Calculated properties

| formula | symmetry | theory | lowest q = 0 optical phonon frequency ν_opt (minus sign if imaginary) [cm⁻¹] |
|---|---|---|---|
| GeMo | P2₁3, No. 198 | PBEsol | 111.6 |